Computed values

* Fe5GaP (P4/mmm): DFT-r2SCAN mean Bader basin volume V_Bader of Fe 11.6 Å³, mean Bader basin volume V_Bader of Ga 13.1 Å³, mean Bader basin volume V_Bader of P 15.5 Å³
* triclinic C17H19ClN2O (P-1): r2SCAN+rVV10 mean Bader basin volume V_Bader of C 9.6 Å³, mean Bader basin volume V_Bader of H 6.6 Å³, mean Bader basin volume V_Bader of O 16.4 Å³, mean Bader basin volume V_Bader of N 12.7 Å³, mean Bader basin volume V_Bader of Cl 31.2 Å³
* cubic Hf2CoIr (Fm-3m): DFT-r2SCAN mean Bader basin volume V_Bader of Hf 13.1 Å³, mean Bader basin volume V_Bader of Co 15.7 Å³, mean Bader basin volume V_Bader of Ir 25.4 Å³
* triclinic Fe2Cr3O12 (P-1): r2SCAN+U mean Bader basin volume V_Bader of Fe 7.6 Å³, mean Bader basin volume V_Bader of Cr 7.2 Å³, mean Bader basin volume V_Bader of O 15.7 Å³
* C12H6N2O4Pb (Pmn21): r2SCAN+rVV10 mean Bader basin volume V_Bader of Pb 22.8 Å³, mean Bader basin volume V_Bader of C 8.8 Å³, mean Bader basin volume V_Bader of O 16.6 Å³, mean Bader basin volume V_Bader of N 13.9 Å³, mean Bader basin volume V_Bader of H 5.4 Å³
* orthorhombic NiInO3 (Pnma): r2SCAN+U mean Bader basin volume V_Bader of Ni 7.4 Å³, mean Bader basin volume V_Bader of In 11.2 Å³, mean Bader basin volume V_Bader of O 10.7 Å³
* Cs2SbBr5 (I4mm): r2SCAN+rVV10 mean Bader basin volume V_Bader of Cs 38.5 Å³, mean Bader basin volume V_Bader of Sb 24.6 Å³, mean Bader basin volume V_Bader of Br 39.4 Å³
* tetragonal Hf2ZrGa (P4/mmm): DFT-r2SCAN mean Bader basin volume V_Bader of Hf 19.4 Å³, mean Bader basin volume V_Bader of Zr 18.0 Å³, mean Bader basin volume V_Bader of Ga 23.4 Å³
* tetragonal ZrMn2Si2 (I4/mmm): DFT-r2SCAN mean Bader basin volume V_Bader of Zr 14.1 Å³, mean Bader basin volume V_Bader of Mn 12.2 Å³, mean Bader basin volume V_Bader of Si 17.0 Å³
* tetragonal Sn4SbSe3 (I4/mmm): r2SCAN+rVV10 mean Bader basin volume V_Bader of Sn 24.0 Å³, mean Bader basin volume V_Bader of Sb 31.9 Å³, mean Bader basin volume V_Bader of Se 29.9 Å³
* tetragonal DyFe4Ge2 (P42/mnm): DFT-r2SCAN mean Bader basin volume V_Bader of Dy 16.4 Å³, mean Bader basin volume V_Bader of Fe 13.1 Å³, mean Bader basin volume V_Bader of Ge 18.6 Å³
* tetragonal Y2Pd3PtGe4 (P-4m2): DFT-r2SCAN mean Bader basin volume V_Bader of Y 16.0 Å³, mean Bader basin volume V_Bader of Pd 20.2 Å³, mean Bader basin volume V_Bader of Pt 22.4 Å³, mean Bader basin volume V_Bader of Ge 17.1 Å³
* tetragonal Cs2PbZnO4 (I-4): DFT-r2SCAN mean Bader basin volume V_Bader of Cs 32.1 Å³, mean Bader basin volume V_Bader of Pb 18.6 Å³, mean Bader basin volume V_Bader of Zn 11.4 Å³, mean Bader basin volume V_Bader of O 16.9 Å³
* orthorhombic Mn3Ir5 (Cmmm): DFT-r2SCAN mean Bader basin volume V_Bader of Mn 9.5 Å³, mean Bader basin volume V_Bader of Ir 16.3 Å³
* trigonal InCrSnCl6 (P312): r2SCAN+U+rVV10 mean Bader basin volume V_Bader of In 30.4 Å³, mean Bader basin volume V_Bader of Cr 9.3 Å³, mean Bader basin volume V_Bader of Sn 22.8 Å³, mean Bader basin volume V_Bader of Cl 31.5 Å³
* BaMg2CrN4 (Pmn21): DFT-r2SCAN mean Bader basin volume V_Bader of Ba 23.9 Å³, mean Bader basin volume V_Bader of Mg 5.6 Å³, mean Bader basin volume V_Bader of Cr 7.7 Å³, mean Bader basin volume V_Bader of N 17.8 Å³
* tetragonal Sr2CuZn7 (P-4m2): DFT-r2SCAN mean Bader basin volume V_Bader of Sr 19.2 Å³, mean Bader basin volume V_Bader of Cu 18.7 Å³, mean Bader basin volume V_Bader of Zn 20.0 Å³
* orthorhombic CaMgAg6 (Pmm2): DFT-r2SCAN mean Bader basin volume V_Bader of Ca 12.8 Å³, mean Bader basin volume V_Bader of Mg 6.4 Å³, mean Bader basin volume V_Bader of Ag 22.0 Å³
* tetragonal MgTi4Rh5 (P4/mmm): DFT-r2SCAN mean Bader basin volume V_Bader of Mg 5.4 Å³, mean Bader basin volume V_Bader of Ti 9.4 Å³, mean Bader basin volume V_Bader of Rh 21.0 Å³
* triclinic C16H13CuIN2P (P-1): r2SCAN+rVV10 mean Bader basin volume V_Bader of N 12.9 Å³, mean Bader basin volume V_Bader of H 6.6 Å³, mean Bader basin volume V_Bader of Cu 14.2 Å³, mean Bader basin volume V_Bader of C 11.4 Å³, mean Bader basin volume V_Bader of P 11.7 Å³, mean Bader basin volume V_Bader of I 53.1 Å³
* cubic PdAg2Bi (F-43m): DFT-r2SCAN mean Bader basin volume V_Bader of Pd 19.0 Å³, mean Bader basin volume V_Bader of Ag 17.9 Å³, mean Bader basin volume V_Bader of Bi 22.3 Å³
* orthorhombic Y2CoSn4 (Amm2): DFT-r2SCAN mean Bader basin volume V_Bader of Y 17.4 Å³, mean Bader basin volume V_Bader of Co 16.1 Å³, mean Bader basin volume V_Bader of Sn 28.8 Å³
* double perovskite Sr2ScNbO6 (P21/c): DFT-r2SCAN mean Bader basin volume V_Bader of Sr 16.1 Å³, mean Bader basin volume V_Bader of Sc 8.1 Å³, mean Bader basin volume V_Bader of Nb 8.7 Å³, mean Bader basin volume V_Bader of O 13.7 Å³
* orthorhombic Cr3CP (Cmcm): DFT-r2SCAN mean Bader basin volume V_Bader of Cr 9.7 Å³, mean Bader basin volume V_Bader of C 10.5 Å³, mean Bader basin volume V_Bader of P 16.8 Å³